first transition state in the aqueous cleavage of the B-O bond of [B(OH)3-OSiH3]⁻ (a cluster model of borosilicate glass) by F⁻, 3 further explicit waters, etchant at 1 mol/L, dissociative path; at this point: B-O breaks
functional: ωB97M-V/SMD//B3LYP-D4
remark: continuum solvation is poor at so high a charge
Wiberg bond order between the central B and the leaving O: 0.25
IAO atomic charge at the B centre: 0.89 e
leaving O atom charge (IAO): -1.00 e

first intermediate in the aqueous cleavage of the B-O bond of B(OH)2-OSi(OH)3 (a cluster model of borosilicate glass) by NH3, 3 further explicit waters, etchant at 1 mol/L, associative path; at this point: adduct
functional: ωB97M-V/SMD//B3LYP-D4
Wiberg bond order between the central B and the leaving O: 0.81
IAO atomic charge at the B centre: 0.86 e
leaving O atom charge (IAO): -0.91 e
new-bond B–N Wiberg index: 0.61

first intermediate in the aqueous cleavage of the B-O bond of B(OH)2-OH by H2O2 (keeping its O-O bond), 3 further explicit waters, etchant at 1 mol/L, associative path; at this point: adduct
functional: ωB97M-V/SMD//B3LYP-D4
Wiberg bond order between the central B and the leaving O: 0.73
IAO atomic charge at the B centre: 0.90 e
leaving O atom charge (IAO): -0.74 e

the second transition state in the aqueous cleavage of the B-O bond of B(OH)F-OSi(OH)3 (a cluster model of borosilicate glass) by HF2⁻, 3 further explicit waters, etchant at 1 mol/L, associative path; at this point: B-O breaks and 2 H transfers
functional: ωB97M-V/SMD//B3LYP-D4
Wiberg bond order between the central B and the leaving O: 0.21
IAO atomic charge at the B centre: 1.07 e
leaving O atom charge (IAO): -0.87 e

first-formed intermediate in the aqueous reaction of H3PO4 with the B2O3 model cluster B(OH)2-OB(OH)2 that cleaves the boron–oxygen bond, 3 further explicit waters, etchant at 1 mol/L, associative path; at this point: adduct
functional: ωB97M-V/SMD//B3LYP-D4
Wiberg bond order between the central B and the leaving O: 0.75
IAO atomic charge at the B centre: 0.89 e
leaving O atom charge (IAO): -0.73 e

third transition state in the aqueous cleavage of the B-O bond of B(OH)F-OSi(OH)3 (a cluster model of borosilicate glass) by water (helped by H3PO4), 3 further explicit waters, etchant at 1 mol/L, associative path; at this point: B-O breaks and H transfer
functional: ωB97M-V/SMD//B3LYP-D4
Wiberg bond order between the central B and the leaving O: 0.30
IAO atomic charge at the B centre: 0.99 e
leaving O atom charge (IAO): -0.84 e

the first transition state in the aqueous cleavage of the B-O bond of B(OH)2-OSi(OH)3 (a cluster model of borosilicate glass) by acetic acid, 3 further explicit waters, etchant at 1 mol/L, associative path; at this point: B-O forms and H transfer
functional: ωB97M-V/SMD//B3LYP-D4
Wiberg bond order between the central B and the leaving O: 0.80
IAO atomic charge at the B centre: 0.89 e
leaving O atom charge (IAO): -0.90 e
WBI(B–O, forming): 0.49

first transition state in the aqueous cleavage of the B-O bond of B(OH)2-OSi(OH)3 (a cluster model of borosilicate glass) by HF with HCl, 3 further explicit waters, etchant at 1 mol/L, its parts already together, associative path; at this point: B-F forms and H transfer
functional: ωB97M-V/SMD//B3LYP-D4
Wiberg bond order between the central B and the leaving O: 0.88
IAO atomic charge at the B centre: 0.95 e
leaving O atom charge (IAO): -0.88 e
WBI(B–F, forming): 0.30

first transition state in the aqueous cleavage of the B-O bond of B(OH)2-OPO(OH)2 (a cluster model of borophosphosilicate glass) by HF2⁻, 3 further explicit waters, etchant at 1 mol/L, associative path; at this point: B-F forms and H transfer
functional: ωB97M-V/SMD//B3LYP-D4
Wiberg bond order between the central B and the leaving O: 0.84
IAO atomic charge at the B centre: 0.94 e
leaving O atom charge (IAO): -0.85 e
WBI(B–F, forming): 0.23

the second transition state in the aqueous cleavage of the B-O bond of B(OH)2-OH by H2O2 (keeping its O-O bond), 3 further explicit waters, etchant at 1 mol/L, associative path; at this point: H transfer
functional: ωB97M-V/SMD//B3LYP-D4
Wiberg bond order between the central B and the leaving O: 0.67
IAO atomic charge at the B centre: 0.91 e
leaving O atom charge (IAO): -0.68 e

first transition state in the aqueous cleavage of the B-O bond of B(OH)2-OSi(OH)3 (a cluster model of borosilicate glass) by water (helped by acetic acid), 3 further explicit waters, etchant at 1 mol/L, associative path; at this point: B-O forms
functional: ωB97M-V/SMD//B3LYP-D4
Wiberg bond order between the central B and the leaving O: 0.85
IAO atomic charge at the B centre: 0.92 e
leaving O atom charge (IAO): -0.88 e
WBI(B–O, forming): 0.28

the third intermediate in the aqueous cleavage of the B-O bond of B(OH)F-OSi(OH)3 (a cluster model of borosilicate glass) by water, 3 further explicit waters, in pure water, associative path; at this point: adduct
functional: ωB97M-V/SMD//B3LYP-D4
Wiberg bond order between the central B and the leaving O: 0.58
IAO atomic charge at the B centre: 0.97 e
leaving O atom charge (IAO): -0.79 e

intermediate in the aqueous cleavage of the B-O bond of B(OH)F-OSi(OH)3 (a cluster model of borosilicate glass) by HF2⁻, 3 further explicit waters, etchant at 1 mol/L, associative path; at this point: adduct
functional: ωB97M-V/SMD//B3LYP-D4
Wiberg bond order between the central B and the leaving O: 0.80
IAO atomic charge at the B centre: 1.00 e
leaving O atom charge (IAO): -0.91 e

first intermediate in the aqueous cleavage of the B-O bond of B(OH)2-OSi(OH)3 (a cluster model of borosilicate glass) by H2F3⁻, 3 further explicit waters, etchant at 1 mol/L, associative path; at this point: adduct
functional: ωB97M-V/SMD//B3LYP-D4
Wiberg bond order between the central B and the leaving O: 0.79
IAO atomic charge at the B centre: 0.94 e
leaving O atom charge (IAO): -0.92 e
new-bond B–F Wiberg index: 0.69

aqueous B(OH)2-OH, before any attack on the bond shown by the dash
functional: ωB97M-V/SMD//B3LYP-D4
Wiberg bond order between the central B and the leaving O: 0.99
IAO atomic charge at the B centre: 1.02 e
leaving O atom charge (IAO): -0.76 e
E_HOMO: -11.843 eV
LUMO eigenvalue (state may have diffuse character): 0.612 eV

third transition state in the aqueous cleavage of the B-O bond of B(OH)2-OSi(OH)3 (a cluster model of borosilicate glass) by H2SO4, 3 further explicit waters, etchant at 1 mol/L, its parts already together, associative path; at this point: B-O breaks
functional: ωB97M-V/SMD//B3LYP-D4
Wiberg bond order between the central B and the leaving O: 0.30
IAO atomic charge at the B centre: 0.91 e
leaving O atom charge (IAO): -0.80 e

the second intermediate in the aqueous cleavage of the B-O bond of BF2-OSi(OH)3 (a cluster model of borosilicate glass) by acid hydrolysis with H3O⁺, 3 further explicit waters, etchant at 1 mol/L, associative path; at this point: adduct
functional: ωB97M-V/SMD//B3LYP-D4
Wiberg bond order between the central B and the leaving O: 0.62
IAO atomic charge at the B centre: 1.07 e
leaving O atom charge (IAO): -0.77 e